Simulation summary

amorphous SiO2 with 2.1 OSiMe3 and 2.1 OH per nm², etch step (*O)3Si(OH) + HF(g) + NH3(g) → (*O)3SiF + H2O(g) + NH3(g) (HF replacing OH, with NH3 as the proton's relay), at the Si that starts bonded to O at 1.60, O at 1.61, O at 1.62 and O at 1.65 Å, whose 1.62 Å bond breaks, 1.45 nm² cell
functional: rev-vdW-DF2//r2SCAN+rVV10
remark: r2SCAN+rVV10 missed its lab check on barriers; one patch of a glass that a learned potential made; one site of one small amorphous model
transition-state energy (relative to the separated reactants): -0.41 eV
reverse barrier (from the adsorbed products): 0.86 eV